Computed values

r2SCAN+rVV10 with HSE06 band edges gives Y_{Sb} in monoclinic YSbS3 (P21/m, monoclinic) (in the growth limit that most favours this defect) a formation energy with Fermi level in mid gap of 0.10 eV.